Formula, System, Theory, Remark, Core-level C 1s binding-energy shift (relative to C bonded to N and 3 C in gaseous W(NtBu)2(NMe2)2) [eV], Initial-state part of the C 1s shift (relative to C bonded to N and 3 C in gaseous W(NtBu)2(NMe2)2) [eV], Final-state (screening) part of the C 1s shift (relative to C bonded to N and 3 C in gaseous W(NtBu)2(NMe2)2) [eV]
(0001) face of beta-Si3N4 bearing 6.0 NH2 and 6.0 NH species per square nanometre, "C atom (in C10H24N3W; bonded to N and 3 C; one of 2 alike) of the adsorbed product of the step N-H* + W(NtBu)2(NMe2)2 → N-W(NtBu)2(NMe2)* + HNMe2, adsorbed at a surface density of 0.67 × 10¹⁴ per cm²", r²SCAN ΔSCF on r²SCAN+rVV10 geometries, not checked against measurements; the product may have lower forms, -0.87, -0.14, -0.73